Calculated properties

| Compound | Symmetry | Case | Method | Remark | Result |
|---|---|---|---|---|---|
| Sn$_{4}$Pd | Ccce | - | WC | doubtful | mean density of states in a window of roughly ±0.2 eV centred on E$_{F}$ 0.422 states/eV per atom |
| Ga$_{2}$AgS$_{3}$Br | Cm | - | PBEsol | - | E$_{form}$ -0.6 eV/atom |
| stibnite (Sb$_{2}$S$_{3}$) | - | +0.75% shear strain between [001] and [010] | rev-vdW-DF2 | - | electron effective mass 0.44 m0 |
| ZrSnPt2Se8 | Pm | - | PBE0 | - | theoretical band gap 1.9 eV |
| TaRuCo | P63/mmc | - | LDA | - | cell volume per atom 13 Å3/atom |
| PbCu$_{7}$ | I4/mmm | - | HISS | doubtful: it relaxed to a cell whose proportions differ from the given one's by over 8%; without LO-TO splitting | maximum zone-center phonon frequency (no LO-TO splitting) 210 cm^-1 |
| MnPt$_{4}$Mo$_{5}$ | P4/mmm | - | BEEF-vdW | doubtful | mean density of states in a window of roughly ±0.2 eV centred on E$_{F}$ 0.872 states/eV per atom |
| Bi$_{2}$Ba$_{3}$P$_{4}$ | C2/c | - | PBEsol | - | E$_{form}$ -0.6 eV/atom |